Computed values

r²SCAN+rVV10 with HSE06 band edges gives tetragonal SrWO4(001) covered by cubic BaTe(100) a valence-band edge of BaTe above that of SrWO4 of 3.92 eV and a conduction-band edge of BaTe above that of SrWO4 of 0.0164 eV.
r²SCAN+rVV10 predicts that face-centered cubic Al(111) deposited on hexagonal WN(0001) has a separation work of 5.30 J/m², a shortest interatomic distance across the interface of 2.74 Å and a contact potential difference (CPD) of -1.16 eV.
r²SCAN+rVV10 predicts that cubic CoSi2(110) deposited on monoclinic LuTaO4(010) (remark: this method failed a lab check: work of separation) has a separation work of 0.682 J/m².
r²SCAN+rVV10 predicts that orthorhombic BaPdS2(110) deposited on trigonal HfS2(0001) has a separation work of 0.438 J/m², a shortest interatomic distance across the interface of 3.32 Å and an interfacial dipole energy of -1.87 eV.
r²SCAN+rVV10 with HSE06 band edges gives hexagonal MoSe2(0001) covered by cubic AlAs(110), fit 2 a valence-band edge of AlAs above that of MoSe2 of -0.404 eV and a conduction-band edge of AlAs above that of MoSe2 of 0.175 eV.
r²SCAN+rVV10 gives Bi(0001) on top of TiO2(001) (anatase structure) a vertical distance across the interface of 2.57 Å.
r²SCAN+rVV10 gives I41/amd Sn(100) on Pn-3m Cu2O(110) a shortest interatomic distance across the interface of 2.51 Å.
a dielectric-dependent hybrid+SOC predicts that the SrHf0.5Ge0.5O3/KNb0.75Sb0.25O3 heterojunction on KNb0.75Sb0.25O3(001) has a valence-band edge of SrHf0.5Ge0.5O3 above that of KNb0.75Sb0.25O3 of -0.0701 eV, a computed bandgap of SrHf0.5Ge0.5O3 of 6.97 eV and a computed bandgap of KNb0.75Sb0.25O3 of 3.20 eV.
r²SCAN+rVV10 with HSE06 band edges predicts that kesterite-type Cu2ZnSnS4(100) covered by orthorhombic Rh2O3(100) has a valence-band edge of Rh2O3 above that of Cu2ZnSnS4 of -0.391 eV and a conduction-band edge of Rh2O3 above that of Cu2ZnSnS4 of 0.842 eV.
r²SCAN+rVV10 predicts that hexagonal Pt2B(0001) deposited on face-centered cubic Al(111) has a separation work of 3.90 J/m², a shortest interatomic distance across the interface of 2.45 Å and a contact potential difference (CPD) of 1.30 eV.
r²SCAN+rVV10 gives tetragonal BaMoO4(001) deposited on cubic NaCl(100) a separation work of 0.592 J/m², a shortest interatomic distance across the interface of 2.30 Å and an interfacial dipole energy of 0.267 eV.
HSE06+SOC predicts that In0.125Ga0.875As0.875P0.125/In0.0625Ga0.9375As0.4375P0.5625 on In0.0625Al0.9375As(001) has a conduction-band edge of In0.0625Ga0.9375As0.4375P0.5625 above that of In0.125Ga0.875As0.875P0.125 of 0.301 eV, a valence-band edge of In0.125Ga0.875As0.875P0.125 above that of In0.0625Ga0.9375As0.4375P0.5625 of 0.108 eV, a computed bandgap of In0.125Ga0.875As0.875P0.125 of 1.17 eV and a computed bandgap of In0.0625Ga0.9375As0.4375P0.5625 of 1.58 eV.
r²SCAN+rVV10 predicts that body-centered cubic Li(110) deposited on rhombohedral Sb(0001), fit 2 has a separation work of 0.963 J/m², a shortest interatomic distance across the interface of 2.60 Å and a contact potential difference (CPD) of -1.03 eV.
r²SCAN+rVV10 gives hexagonal Li3P(0001) deposited on hexagonal CdS(0001)A a separation work of 1.26 J/m², a shortest interatomic distance across the interface of 2.44 Å and an interfacial dipole energy of -1.34 eV.
r²SCAN+rVV10 predicts that cubic TlBr(110) deposited on hexagonal MoTe2(0001), fit 2 has a separation work of 0.346 J/m², a shortest interatomic distance across the interface of 3.74 Å and an interfacial dipole energy of 0.0695 eV.
r²SCAN+rVV10 gives P63/mmc Mg(0001) on Fm-3m NaF(100) a shortest interatomic distance across the interface of 2.15 Å and an interfacial dipole energy of 2.14 eV.
r²SCAN+rVV10 gives rhombohedral CaSnF6(01-12) deposited on stannite-type Cu2CdSnTe4(101) a separation work of 0.324 J/m², a shortest interatomic distance across the interface of 2.26 Å and an interfacial dipole energy of 0.255 eV.
r²SCAN+rVV10 with HSE06 band edges predicts that tetragonal LaOF(101) covered by cubic Ge(111) has a valence-band edge of Ge above that of LaOF of 3.25 eV and a conduction-band edge of Ge above that of LaOF of -2.47 eV.
r²SCAN+rVV10 with HSE06 band edges gives cubic AlAs(110) with a trigonal SiTe2(0001) overlayer (remark: this method failed a lab check: a barrier's change between two metals on one substrate) a Schottky barrier Φ_n of 1.03 eV and a Schottky barrier Φ_p of 0.950 eV.
r²SCAN gives hexagonal Laves phase VBe2(21-30) surface an E_vac − E_F of 4.26 eV.
r²SCAN+rVV10 gives cubic RuTe2(110) deposited on cubic Si(110) a separation work of 1.96 J/m², a shortest interatomic distance across the interface of 2.40 Å and an interfacial dipole energy of -0.381 eV.
r²SCAN+rVV10 predicts that R3m MoS2(0001) on R-3c Al2O3(0001), fit 2 has a separation work of 0.471 J/m², a shortest interatomic distance across the interface of 2.73 Å and an interfacial dipole energy of -0.532 eV.
r²SCAN+rVV10 with HSE06 band edges gives rhombohedral MnTiO3(0001) with a face-centered cubic Au(111) overlayer (remark: this method failed a lab check: a barrier's change between two metals on one substrate) a Schottky barrier Φ_n of 2.30 eV and a Schottky barrier Φ_p of 1.05 eV.
r²SCAN+rVV10 predicts that Cu(001) on top of WO3(001) (monoclinic tungsten trioxide structure) has a vertical distance across the interface of 1.55 Å.